With r2SCAN with semicore states, we obtain for a Ga atom (bonded to 4 O at 1.81 to 1.92 Å) in a-InGaO (In:Ga = 1:5) (defect-free quenched configuration #7) (remark: such values missed their lab check; a learned potential made the glass) a ⁷¹Ga quadrupole coupling C_Q (eQV_zz/h) of 19.4 MHz.
With LAK on r2SCAN geometries, we obtain for a Ga atom (bonded to 5 O; 4.00 Å from the defect) at an O vacancy (charge 0; the missing O was bonded to 3 Ga; nearest metals Ga at 1.5 Å, Ga at 1.6 Å, Ga at 2.1 Å, Ga at 3.6 Å and Ga at 3.7 Å) in a-GaZnO (Ga:Zn = 5:1) (remark: such values missed their lab check; a learned potential made the glass) a ⁷¹Ga quadrupole coupling C_Q (eQV_zz/h) of 12.7 MHz.
Calculations on a Ga atom (bonded to 4 O; 3.52 Å from the defect) at an O vacancy (charge 0; the missing O was bonded to 2 Ga and 2 Zn; nearest metals Zn at 2.1 Å, Ga at 2.2 Å, Ga at 2.2 Å, Zn at 2.3 Å and Ga at 3.5 Å) in amorphous Ga-Zn oxide (Ga:Zn = 2:1) with HSE06 on r2SCAN geometries (remark: such values missed their lab check; a learned potential made the glass) yield a ⁷¹Ga quadrupole coupling C_Q (eQV_zz/h) of 7.7 MHz.